Calculated properties

formula & space group & system & theory & remark & result \\
\hline
SiC (silicon carbide) & P63mc, No. 186 & substitutional Si on the C site at the Si core of the 90° Shockley partial on the basal plane, 4H polytype, Burgers vector 1/3⟨1-100⟩, line along ⟨11-20⟩, glide plane (0001), core structure: glide set, with the single-period reconstruction, one defect per 12.3 Å of line & DFT (r2SCAN) & this method missed its lab check in Si & E_b to the dislocation (E_b > 0 attractive), E_F − E_VBM = 0.51 eV 2.79 eV; E_b to the dislocation (E_b > 0 attractive), E_F − E_VBM = 2.07 eV 2.39 eV \\
germanium vacancy close to the interface between SiO2 and Si0.75Ge0.25(110) strained to the Si lattice constant & - & 4.6 Å into the Si0.75Ge0.25 from interface 2, site bonded to 4 Si & hybrid DFT (HSE06) & one site in one model & total spin moment in charge state 0 0.00 μ_B; d(Si–Si), shortest across the vacancy in the 0 charge state 2.67 angstrom \\